1. Mn₂PtGe in P4/mmm: r2SCAN+rVV10 N(E) within ~0.2 eV of EF 0.536 states/eV per atom, mean Fermi velocity ⟨vF⟩ 4.692 10⁵ m/s, spin polarisation near the Fermi level 14.20 %, largest local spin magnetic moment μ_spin 3.947 μB
2. PdAl in P213: DFT (PBEsol) (remark: doubtful) N(E) within ~0.2 eV of EF 0.248 states/eV per atom
3. ZrAl₂Mn₃ in P4/mmm: DFT (LDA) (remark: doubtful: it relaxed to a cell whose proportions differ from the given one's by over 8%) N(E) within ~0.2 eV of EF 1.021 states/eV per atom, spin polarisation near the Fermi level -64.40 %, largest local spin magnetic moment μ_spin 1.658 μB
4. ZrCuSn in P6₃mc, +1% biaxial strain in the (0001) plane: hybrid DFT (HSE06) N(E) within ~0.2 eV of EF 0.368 states/eV per atom, strain energy 2.712 meV per atom, average in-plane normal stress (+ tensile, − compressive) 2.361 GPa
5. Ti₄AgZn in P4/mmm: rMS-RPBEl N(E) within ~0.2 eV of EF 0.661 states/eV per atom
6. LuPd in Pm3̄m, on the lattice of ScPd: WC N(E) within ~0.2 eV of EF 0.510 states/eV per atom, mean Fermi velocity ⟨vF⟩ 8.175 10⁵ m/s
7. Zr₃NbAg₂ in P4/mmm: DFT (r2SCAN) N(E) within ~0.2 eV of EF 1.082 states/eV per atom, orientationally averaged unscreened plasma frequency 4.059 eV, intraband plasma frequency ωp (E ∥ ab) 4.435 eV, bare c-axis plasma frequency ωp,c 3.175 eV, product of resistivity and electron mean free path, averaged over directions 10.97 10⁻¹⁶ Ω m², ρλ perpendicular to the c-axis 9.217 10⁻¹⁶ Ω m²
8. SrYSn₄ in I4̄m2: OFR2 N(E) within ~0.2 eV of EF 0.426 states/eV per atom
9. TiAuAg₂ in I4/mmm: AM05+SOC N(E) within ~0.2 eV of EF 0.876 states/eV per atom, largest local spin magnetic moment μ_spin 0.159 μB, maximum on-site orbital magnetic moment (absolute value) 0.015 μB
10. RuCuAl2 in Fm-3m: hybrid DFT (HSE06) N(E) within ~0.2 eV of EF 0.300 states/eV per atom, mean Fermi velocity ⟨vF⟩ 9.312 10⁵ m/s
11. SrAuP in P6̄m2: DFT (r2SCAN) N(E) within ~0.2 eV of EF 0.231 states/eV per atom, mean Fermi velocity ⟨vF⟩ 3.974 10⁵ m/s
12. Ca₄Pd₄ZnHg in C2/m: HSEsol+SOC N(E) within ~0.2 eV of EF 0.331 states/eV per atom